Simulation summary

1. first transition state in the aqueous cleavage of the Ge-Cl bond of Ge(OH)3-Cl by F⁻, 3 further explicit waters, etchant at 1 mol/L, associative path; at this point: Ge-F forms: B3LYP-D4/C-PCM Ge-Cl bond distance (bond to the leaving group) 2.217 Å, modulus of the imaginary frequency ωi 119 cm-1, length of the partially formed Ge-F bond 2.486 Å, attack angle relative to the bond to the leaving group 170 degrees
2. the first intermediate in the aqueous cleavage of the Ge-Cl bond of Ge(OH)3-Cl by acid hydrolysis with H3O⁺, 3 further explicit waters, etchant at 1 mol/L, associative path; at this point: adduct: B3LYP-D4/C-PCM Ge-Cl bond distance (bond to the leaving group) 2.273 Å
3. product complex of the gas-phase ligand exchange GeCl4 + Al(N(CH3)2)3 → GeCl3N(CH3)2 + Al(N(CH3)2)2Cl, singlet state: ωB97X-D3(BJ) interatomic distance R(Ge-Cl) for the bond cleaved during the reaction 4.06 Å, MBO of the Ge–Cl bond that breaks in the reaction 0.00, interatomic distance R(Al-N) for the bond cleaved during the reaction 1.94 Å, MBO of the Al–N bond that breaks in the reaction 0.68, d(Ge–N) for the bond formed by the reaction 2.02 Å, MBO of the Ge–N bond that forms in the reaction 0.66
4. gaseous GeCl2(NH2)2⁻, doublet, anion of: diaminodichlorogermane: ωB97X-D3(BJ) centre-to-ligand Ge–Cl distance 2.419 Å, centre-to-ligand Ge–N distance 1.864 Å, bond angle ∠(Cl–Ge–Cl) 168 degrees, Cl-Ge-N bond angle (min.) 93 degrees, largest chlorine–germanium–nitrogen bond angle 94 degrees, bond angle ∠(N–Ge–N) 111 degrees
5. gaseous GeCl4(C2H4): PBE0-D3(BJ) r(Ge-Cl) between the central atom and the ligand 2.112 Å, r_min(Ge–C), centre to ligand 3.985 Å, longest Ge–C distance from central atom to ligand 3.991 Å, intrinsic atomic orbital charge on the central Ge 1.03 e, QTAIM atomic charge q(Ge) at the central atom 1.99 e